Simulation summary

intermetallic Ba2Zn3Ga4Sn (P-4m2) by r²SCAN+SOC -> near-Fermi-level density of states (DOS, window half-width ≈ 0.4 eV) 0.339 states/eV per atom
V4GaC2 (Cmcm) by DFT-LDA -> near-Fermi-level density of states (DOS, window half-width ≈ 0.4 eV) 0.653 states/eV per atom